Calculated properties

RbLiCdS2 (I-4m2) by r²SCAN+rVV10 -> conduction-band density-of-states effective mass 0.27 m_e, CB effective density of states at 300 K 3.6e+18 cm^-3, energy separation between the two lowest conduction bands 1.58 eV, m_h* 1.2 m_e, m_h* (DOS) 1.9 m_e, valence band effective density of states N_v at 300 K 6.7e+19 cm^-3